{"formula": "chalcopyrite-type CuN2P", "case": "Ru dopant on a Cu site, 1 out of 8", "xc": "r²SCAN", "cell spin magnetic moment [μB]": 3, "highest spin moment of any atom [μB]": 1.846}
{"formula": "AlAs2Ga6P5", "sg": "Cm", "case": "neutral As monovacancy (site 1 of 2), 42-atom host supercell", "xc": "LDA", "remark": "doubtful", "cell spin magnetic moment [μB]": 0.040, "highest spin moment of any atom [μB]": 0.011}
{"formula": "ordered Mg0.125Zn0.875S0.625Se0.375", "sg": "Cm", "case": "neutral Zn monovacancy (site 1 of 7), 32-atom host supercell", "xc": "r2SCAN+D3(BJ)", "remark": "doubtful: the moment doesn't fit the electron count, so bands are partly filled on this k-mesh", "cell spin magnetic moment [μB]": 1.039, "highest spin moment of any atom [μB]": 0.210}
{"formula": "Ga7N2P5", "sg": "I-4m2", "case": "Cd dopant on a Ga site (site 4 of 4), 14.3% Cd-doped", "xc": "r²SCAN", "remark": "doubtful", "cell spin magnetic moment [μB]": 0.204, "highest spin moment of any atom [μB]": 0.123}
{"formula": "Mg3N8Si3Y2", "sg": "Pm", "case": "Al dopant on a Si site (site 2 of 2), 1 out of 6", "xc": "GGA-PBEsol", "cell spin magnetic moment [μB]": 0.998, "highest spin moment of any atom [μB]": 0.274}
{"formula": "CuGaO4Pd", "sg": "Imma", "case": "neutral Ga monovacancy, 28-atom host supercell", "xc": "WC", "cell spin magnetic moment [μB]": 3, "highest spin moment of any atom [μB]": 0.417}
{"formula": "Ba2Ca2As2O", "sg": "I4/mmm", "case": "Ge substituting for As, 1 in 10", "xc": "optB88-vdW", "remark": "doubtful: the moment doesn't fit the electron count, so bands are partly filled on this k-mesh", "cell spin magnetic moment [μB]": 0.809, "highest spin moment of any atom [μB]": 0.171}
{"formula": "GaInN3Sc", "sg": "C2", "case": "neutral In monovacancy (site 1 of 2), 36-atom host supercell", "xc": "LDA", "remark": "doubtful: the moment doesn't fit the electron count, so bands are partly filled on this k-mesh", "cell spin magnetic moment [μB]": 1.133, "highest spin moment of any atom [μB]": 0.230}
{"formula": "alpha-PbO2-type O2Ti", "case": "Ag dopant on a Ti site, 25% Ag-doped", "xc": "AM05+U", "remark": "doubtful: the moment doesn't fit the electron count, so bands are partly filled on this k-mesh", "cell spin magnetic moment [μB]": 0.761, "highest spin moment of any atom [μB]": 0.232}
{"formula": "ilmenite-type LiNbO3", "case": "Ru dopant on a Nb site, 1 out of 8", "xc": "PBEsol+SOC", "cell spin magnetic moment [μB]": 2.987, "highest spin moment of any atom [μB]": 1.835, "magnitude of the largest atomic orbital magnetic moment [μB]": 0.034}
{"formula": "Bi4O12Si3", "sg": "I-43d", "case": "Cd dopant on a Si site, 1 out of 6", "xc": "LDA", "remark": "doubtful: the moment doesn't fit the electron count, so bands are partly filled on this k-mesh", "cell spin magnetic moment [μB]": 1.493, "highest spin moment of any atom [μB]": 0.064}
{"formula": "AsCaMn2N", "sg": "Cmcm", "case": "neutral As-on-N antisite, 30-atom host supercell", "xc": "r2SCAN+rVV10", "cell spin magnetic moment [μB]": 0.000, "highest spin moment of any atom [μB]": 3.447}
{"formula": "CaIrO3-type GeMgO3", "case": "Fe dopant on a Ge site, 1 out of 6", "xc": "TASK", "cell spin magnetic moment [μB]": 4, "highest spin moment of any atom [μB]": 3.625}
{"formula": "La6IrO12", "sg": "R-3", "case": "neutral La interstitial, 38-atom cell", "xc": "r²SCAN", "cell spin magnetic moment [μB]": 3}
{"formula": "chalcopyrite AgInS2", "sg": "I-42d", "case": "Mo dopant on an In site, 1 out of 8", "xc": "mTASK", "cell spin magnetic moment [μB]": 1, "highest spin moment of any atom [μB]": 0.862}
{"formula": "CaF6Zr", "sg": "Cmme", "case": "neutral Ca monovacancy, 32-atom host supercell", "xc": "GGA-PBEsol", "cell spin magnetic moment [μB]": 2, "highest spin moment of any atom [μB]": 0.428}
{"formula": "In7Te10", "sg": "R32", "case": "Ge substituting for In (site 3 of 3), 1 in 14", "xc": "GGA-PBEsol", "remark": "doubtful", "cell spin magnetic moment [μB]": 0.455, "highest spin moment of any atom [μB]": 0.052}
{"formula": "Ga2Te5", "sg": "I4/m", "case": "Nb dopant on a Ga site, 25% Nb-doped", "xc": "r²SCAN", "cell spin magnetic moment [μB]": 2, "highest spin moment of any atom [μB]": 1.477}
{"formula": "H6LiNa2Rh", "sg": "Fm-3m", "case": "neutral Li monovacancy, 40-atom host supercell", "xc": "HSE", "remark": "doubtful", "cell spin magnetic moment [μB]": 0.495, "highest spin moment of any atom [μB]": 0.044}
{"formula": "hexagonal GdInO3", "case": "Hf dopant on a Gd site (site 2 of 2), 1 out of 6", "xc": "GGA-PBEsol", "remark": "doubtful", "cell spin magnetic moment [μB]": 34.64, "highest spin moment of any atom [μB]": 6.866}
{"formula": "LaNa2Se4Y", "sg": "P2/m", "case": "neutral Na monovacancy (site 2 of 2), 32-atom host supercell", "xc": "N12", "remark": "doubtful: the moment doesn't fit the electron count, so bands are partly filled on this k-mesh", "cell spin magnetic moment [μB]": 0.706, "highest spin moment of any atom [μB]": 0.052}
{"formula": "In8P3As5", "sg": "R3m", "case": "neutral P-on-In antisite (site 2 of 8), 48-atom cell", "xc": "r²SCAN", "remark": "doubtful", "cell spin magnetic moment [μB]": 0.222, "highest spin moment of any atom [μB]": 0.029}
{"formula": "Ca5MnSe6", "sg": "C2/m", "case": "Br substituting for Se (site 2 of 2), 1 in 18", "xc": "N12", "cell spin magnetic moment [μB]": 14, "highest spin moment of any atom [μB]": 4.191}
{"formula": "pyrochlore La2O7Sn2", "case": "Re dopant on a Sn site, 1 out of 8", "xc": "GGA-PBEsol", "cell spin magnetic moment [μB]": 3}
{"formula": "Al2As2GaSb", "sg": "P1", "case": "neutral Ga-on-As antisite (site 2 of 4), 48-atom host supercell", "xc": "TASK", "remark": "doubtful: the moment doesn't fit the electron count, so bands are partly filled on this k-mesh", "cell spin magnetic moment [μB]": 0.966, "highest spin moment of any atom [μB]": 0.183}
{"formula": "Rb4AuICl2", "sg": "P2/m", "case": "S substituting for Cl (site 2 of 2), 1 in 8", "xc": "GGA-PBEsol", "cell spin magnetic moment [μB]": 1, "highest spin moment of any atom [μB]": 0.819}
{"formula": "M-type LuO4Ta", "case": "Nb dopant on a Lu site, 1 out of 4", "xc": "PBEsol+SOC", "cell spin magnetic moment [μB]": 1.989, "highest spin moment of any atom [μB]": 1.336, "magnitude of the largest atomic orbital magnetic moment [μB]": 0.071}
{"formula": "Fe2LaSi", "sg": "R3m", "case": "neutral Si-on-Fe antisite (site 1 of 2), 32-atom host supercell", "xc": "GGA-PBEsol", "remark": "doubtful", "cell spin magnetic moment [μB]": 12.63}
{"formula": "HfTi2GeO8", "sg": "Pmm2", "case": "N substituting for O (site 6 of 8), 1 in 32", "xc": "PBEsol+U", "cell spin magnetic moment [μB]": 1, "highest spin moment of any atom [μB]": 0.743}
{"formula": "Te4VZr", "case": "As dopant on a Te site (next to 1 V and 2 Zr) in a sheet, 1 out of 24", "xc": "HSE", "cell spin magnetic moment [μB]": 9.075, "highest spin moment of any atom [μB]": 1.921}
{"formula": "stannite Cu2HgSnTe4", "case": "Co dopant on a Sn site, 1 out of 4", "xc": "GGA-PBEsol", "remark": "doubtful: the moment doesn't fit the electron count, so bands are partly filled on this k-mesh", "cell spin magnetic moment [μB]": 1.754, "highest spin moment of any atom [μB]": 1.345}
{"formula": "ordered Sn0.8Ge0.2S0.8Se0.2", "sg": "Cm", "case": "In dopant on a Sn site (site 1 of 4), 1 out of 12", "xc": "r²SCAN", "remark": "doubtful: the moment doesn't fit the electron count, so bands are partly filled on this k-mesh", "cell spin magnetic moment [μB]": 0.778, "highest spin moment of any atom [μB]": 0.100}